DFT results

CoGe [Pm3̄m, no. 221] by DFT (r2SCAN) => C12 127.7 GPa, C44 24.84 GPa, largest single-site spin moment (m_max) 0.997 Bohr magnetons, Poisson's ratio (Hill) 0.398, isotropic aggregate VP 4.993 km s⁻¹, transverse sound velocity vt of the polycrystalline aggregate 2.053 km s⁻¹